Simulation summary

compound & symmetry & system & method & remark & result \\
\hline
TiAu$_2$(101) surface & I4/mmm, no. 139 & 15.8 Å film & HISS & - & calculated band gap E$_g$ 0.00 eV \\
InSiS3 & P-31m & Al substituting for Si, 1 in 6 & rSCAN & - & cell spin magnetic moment 1 Bohr magnetons; largest single-site spin moment (m$_{max}$) 0.141 Bohr magnetons \\
La$_5$Rh$_2$Ge & Fmmm, no. 69 & neutral La$_\text{Rh}$, 32-atom cell & HSE06 & - & density of states N(E) averaged over approximately E$_F$ ± 0.4 eV 0.778 states/eV per atom \\
Co$_2$Ni$_2$Cu$_3$ & R$\bar{3}$m, no. 166 & - & PBEsol & - & bulk modulus 203 GPa \\
LaCuW$_2$O$_8$ & P$\bar{1}$, no. 2 & P$_\text{O}$ (site 7 of 8), 1 in 16 & r2SCAN & - & cell spin magnetic moment 1 Bohr magnetons; largest single-site spin moment (m$_{max}$) 0.335 Bohr magnetons \\
alpha-LiN$_3$ & - & - & HISS & - & calculated E$_g$^dir 6.156 eV \\
InGaB$_2$As$_4$(010) surface & P1, no. 1 & 5.5 Å film & HSE06 & - & calculated E$_g$^dir 0.478 eV \\
Ru$_4$Rh$_3$Co$_5$ & P3m1, no. 156 & - & WC & - & density of states N(E) averaged over approximately E$_F$ ± 0.4 eV 1.232 states/eV per atom; DOS spin polarization near E$_F$ -2.33 %; largest single-site spin moment (m$_{max}$) 1.758 Bohr magnetons \\
BaIrGa$_2$(10$\bar{1}$0) surface & R$\bar{3}$m, no. 166 & 12.3 Å film & r²SCAN+SOC & - & density of states N(E) averaged over approximately E$_F$ ± 0.2 eV 0.534 states/eV per atom \\
PbS$_2$(100) surface & Pnnm, no. 58 & 10.8 Å film & mTASK & - & calculated band gap E$_g$ 1.68 eV \\
TiPd$_3$Zn$_2$(110) surface & P4/mmm, no. 123 & 8.1 Å film & r2SCAN & - & average nearest-neighbor distance ⟨d$_{NN}$⟩ 2.626 Å; film thickness (nucleus to nucleus) 6.269 Å; minimum distance between any two atoms 2.579 Å \\
WRh$_3$(100) surface & Pmmn, no. 59 & 4.3 Å film & HLE17 & - & vacuum work function 5.49 eV \\
Ta$_2$MnCuPt$_{12}$ & I4/mmm, no. 139 & - & PBEsol & - & mean atomic volume 14.9 Å³/atom \\
WSb$_2$S(010) surface & C2/m, no. 12 & 4.8 Å film & PBEsol & - & calculated band gap E$_g$ 0.27 eV \\
Hf5Ga & Cmmm & (010) surface, 6.5 Å film & r²SCAN+SOC & doubtful: it includes the strain energy of another functional's geometry & surface formation energy 2.11 J/m2 \\
PtAu2Cu4 & I4/mmm & neutral Cu-on-Au antisite, 28-atom cell, from the pure elements & r2SCAN & - & energy of formation 0.34 eV \\
Na$_2$PtSe$_2$ & Cmc2$_1$, no. 36 & Li$_\text{Na}$ (8-fold site), 1 in 12 & GW (G0W0 from HSE06) & - & calculated largest gap near E$_F$ 2.274 eV; calculated highest occupied to lowest unoccupied eigenvalue gap 2.274 eV \\
Hf$_2$Nb$_2$Zn & I4/mmm, no. 139 & - & PET-OMAD-S (machine-learned potential) & - & mean atomic volume 18.3 Å³/atom \\
NaAlP$_2$S$_6$ & Fdd2, no. 43 & Br$_\text{S}$ (site 2 of 3), 1 in 24 & HSE06 & doubtful: a label or description may not fit the structure that was computed & mean distance between the dopant and the closest atom 2.476 Å \\
Ti2TaNbC2 & P3m1 & neutral Nb interstitial, 48-atom cell & r2SCAN & - & largest atomic shift in the host crystal 0.230 Å \\
Mn$_2$CoAl & F$\bar{4}$3m, no. 216 & Cu$_\text{Co}$, 25% Cu & PBEsol+DMFT & - & maximum long-time d-shell magnetic moment in the paramagnetic phase 3.335 Bohr magnetons; highest instantaneous on-site magnetic moment of the d electrons 3.545 Bohr magnetons \\
Ti$_5$TaC$_5$ & P$\bar{1}$, no. 2 & neutral O$_\text{i}$, 33-atom cell & LDA & - & density of states N(E) averaged over approximately E$_F$ ± 0.4 eV 0.330 states/eV per atom \\
AuInSn & F-43m & (110) surface, 7.0 Å film & LDA & - & vacuum work function 4.39 eV \\
Pb$_4$Cd$_2$Se$_5$Te(10$\bar{1}$0) surface & P$\bar{3}$m1, no. 164 & 3.7 Å film & LAK & - & IP 5.03 eV \\